DFT results

TaVS5 [I4mm] / optB88-vdW / theoretical electronic band gap: 0.0 eV
orthorhombic GaInSTe [No. 31], uniaxial strain ∥ [100]: -1.5% / HSE06@PBE (remark: doubtful) / theoretical electronic band gap: 1.2 eV
trigonal Hf3O8Sn [No. 156], -2% equibiaxial strain in (10-10) / HSE06@PBE / theoretical electronic band gap: 5.6 eV
trigonal AsAuClTl [No. 156], 4 GPa / DFT (LDA) / theoretical electronic band gap: 0.0 eV